Simulation summary

At the DFT (r2SCAN) level, an YAgSe$_2$(110) slab [P$\bar{4}$2$_1$m] (top layer half a layer of Ag, then Se) shows a surface energy of 0.62 J/m².

According to DFT (r2SCAN), a Li$_3$SrMnN$_3$(10$\bar{1}$1) slab [R$\bar{3}$] (top layer Li, then N) has an outer atoms move out from slab middle (Li) of -0.09 Å.

At the r²SCAN+rVV10 with HSE06 band edges level, an erbium-on-cadmium substitution in cubic cadmium telluride (in the growth limit that most favours this defect) shows a formation energy with Fermi level at valence band top (charge +1) of 0.01 eV and a formation energy with Fermi level at valence band top (charge 0) of 1.57 eV.

According to hybrid DFT (HSE06), the complex formed by a carbon-on-boron substitution and a carbon-on-nitrogen substitution in c-boron nitride has a transition level above valence band (+1/0) of 0.10 eV and a transition level below conduction band (+1/0) of 5.70 eV.

At the hybrid DFT (HSE06) level, interstitial O in Hf7ZrO16 [P1] (remark: further charges may be stable) shows a transition level above valence band (+1/0) of 0.65 eV, a transition level below conduction band (+1/0) of 5.26 eV, a transition level above valence band (0/-2) of 2.30 eV and a transition level below conduction band (0/-2) of 3.61 eV.

At the DD-RSH-CAM level, a copper-on-zinc substitution in ZnBr$_2$ (zinc bromide) [I4$_1$/acd] shows a transition level above valence band (0/-1) of 3.88 eV and a transition level below conduction band (0/-1) of 2.28 eV.

According to hybrid DFT (HSE06), the complex formed by a zinc antisite on the gallium site and a gallium vacancy in InGaZnO$_4$ (IGZO) [P2/m] (long-range-ordered alloy) (remark: Zn_Ga–v_Ga(+1) can rearrange into a lower defect; the host may rearrange around Zn_Ga–v_Ga(+1)) has a net spin moment (charge +1) of 3 μB.

According to DFT (r2SCAN), a LaRhIn(11$\bar{2}$1) slab [P$\bar{6}$2m] (top layer half a layer of RhIn, then 2 Rh) has a work function of 3.57 eV.

According to DFT (r2SCAN), a wurtzite-stannite CZTS(010) slab (top layer 2 S, then 2 Cu, from the bulk band edges) has an electron affinity of 4.69 eV.

At the DFT (r2SCAN) level, the (011) surface of Y3RuO7 [C2221] (ending in O over 2 O) shows a surface energy of 1.06 J/m².

According to r²SCAN with HSE06 band edges, a niobium-on-silicon substitution in ZnSiAsP [Cc] (in the growth limit that most favours this defect) has a formation energy with Fermi level in mid gap of 2.29 eV.

According to DFT (r2SCAN), a ZnAl$_4$O$_7$(201) slab [C2/c] (top layer Al, then O, Al and 2 O, from the bulk band edges) has an ionization potential of 7.58 eV.

According to DFT (r2SCAN), an InRu$_2$O$_6$(0001) slab [P$\bar{3}$m1] (top layer In, then 3 O) has a surface energy of 0.87 J/m².

According to r²SCAN+U, a TiWO$_4$(111) slab [Cmmm] (top layer 2 O, then TiW) has a surface energy of 1.38 J/m².

At the r²SCAN with HSE06 band edges level, a fluorine-on-sulfur substitution in CuHg$_2$AlS$_4$ [I$\bar{4}$] shows a transition level above valence band (+1/-1) of 1.04 eV and a transition level below conduction band (+1/-1) of 0.29 eV.

At the r²SCAN with HSE06 band edges level, an interstitial hydrogen atom in monoclinic hafnium molybdate [C2/c] shows a zero phonon line (hole capture at charge 0) of 3.29 eV, a relaxation energy (hole capture at charge 0) of 0.89 eV, an emission peak if radiative (hole capture at charge 0) of 2.40 eV and an emission width at 300 K (hole capture at charge 0) of 0.64 eV.

According to hybrid DFT (HSE06), P on Si's site in Ag2SiO3 [P212121] has a transition level above valence band (+1/0) of 1.93 eV and a transition level below conduction band (+1/0) of 0.09 eV.

According to r²SCAN with HSE06 band edges, a boron vacancy in Sr$_7$Zr(BO$_3$)$_6$ [R$\bar{3}$] has a unpaired electrons (charge +2) of 1, a unpaired electrons (charge +1) of 0.00, a unpaired electrons (charge 0) of 1, a unpaired electrons (charge -1) of 0.00 and a unpaired electrons (charge -3) of 0.00.

According to RPA+ on HSE06's orbitals, interstitial sodium diffusion in monoclinic hafnium oxide (q = +1) (remark: this method missed its lab check) has a migration barrier (within the (-1 0 2) plane) of 2.78 eV.

At the DFT (r2SCAN) level, a Sc$_7$GeS$_5$(001) slab [Cmcm] (top layer S, then Sc, S and Sc) shows a work function of 4.20 eV.

At the r²SCAN+rVV10 level, the (20$\bar{1}$) face of Sb$_2$Se$_3$ (antimony selenide) [C2/m] (top layer Se, then Sb) shows a tensile surface stress averaged over directions of 0.0 N/m.

At the r²SCAN+rVV10 with HSE06 band edges level, an antimony-on-selenium substitution in In$_4$Se$_3$ (tetraindium triselenide) [Pnnm] (4g position, fractional coordinates 0.35, 0.1, 0, growth environment where the defect forms most readily) shows a formation energy with Fermi level at valence band top (charge +1) of 1.03 eV, a formation energy with Fermi level at valence band top (charge 0) of 0.94 eV and a formation energy with Fermi level at valence band top (charge -1) of 0.94 eV.

According to r²SCAN with HSE06 band edges, Zn vacancy in BaZn2Si2O7 [Cmcm] (in the growth that favours it most) (remark: further charges may be stable) has a formation energy with Fermi level in mid gap of 2.71 eV.

According to r²SCAN+rVV10, a disordered solid solution of (Bi$_{0.875}$Cr$_{0.125}$)$_2$Te$_3$ [R$\bar{3}$m] has a mean nearest neighbour distances (Bi–Te) of 3.16 Å and a mean nearest neighbour distances (Cr–Te) of 2.82 Å.

According to hybrid DFT (HSE06), interstitial Te in Mg4TeSe3 [R3m] (remark: further charges may be stable) has a transition level above valence band (0/-1) of 2.33 eV and a transition level below conduction band (0/-1) of 0.12 eV.

At the HSE06 on a learned potential's paths level, yttrium diffusion via vacancies in YAl$_7$N$_8$ [Cm] (ion charge: 3, path: the easiest) shows a migration barrier by its own sites alone of 4.18 eV.

At the DFT (r2SCAN) level, a SrZrSi$_2$O$_7$(100) slab [P2$_1$/c] (top layer O, then O and Si) shows an outer atoms move out from slab middle (O) of -0.04 Å.

According to DFT (r2SCAN), a dilute Nb solute in Al [Fm-3m] (remark: it replaces Al) has a heat of solution from its element of -1.03 eV, a heat of solution at saturation of 0.89 eV, a change of volume of 2.2 Å³ per solute atom and a strongest binding with a neighbouring vacancy of -0.32 eV.

At the DFT (r2SCAN) level, the complex formed by a gallium-on-indium substitution and an indium vacancy in bixbyite indium oxide (remark: the host may rearrange around Ga_In–v_In(+1); the host may rearrange around v_In(+1)) shows a binding energy (positive if they attract) (Ga_In(0) + v_In(+1) → Ga_In–v_In(+1)) of 0.41 eV.

According to r²SCAN with HSE06 band edges, a lead-on-bismuth substitution in Bi$_6$HfO$_8$(PO$_4$)$_2$ [C2] (direct coordinates 0.01 0 0.35, Wyckoff symbol 4c) has a unpaired electrons (charge +1) of 0.00, a unpaired electrons (charge 0) of 1 and a unpaired electrons (charge -1) of 0.00.

At the r²SCAN with HSE06 band edges level, interstitial Sr in Sr2GeO4 [Fddd] (in the growth that favours it most) (remark: further charges may be stable) shows a formation energy with Fermi level at valence band top (charge +2) of -2.09 eV.

At the DFT (r2SCAN) level, the (210) surface of YbCu [Pnma] (ending in Cu over Yb) shows a surface energy of 0.93 J/m².